Simulation summary

Within HSE06, a substitutional Li impurity at the Ga site in GaN (gallium nitride) (charge 0, spin 1, about Cs symmetry, nucleus: Ga with 4 N at 1.94 to 1.95 Å, 3.54 Å from the atom with the most spin) (remark: the isotropic part lacks core polarization) is found to have a ⁶⁹Ga isotropic hyperfine coupling of -6.20 MHz and a dipolar hyperfine coupling T(⁶⁹Ga) (A∥ = A<sub>iso</sub> + 2T) of 0.25 MHz.